Compound; Space group; Functional; Remark; Energy of mixing from ScCuSSe and ScCuSTe in the C2/m structure [meV/atom]
Sc2Cu2S2TeSe; Cm; SCAN; doubtful: it includes the strain energy of another functional's geometry; 12.37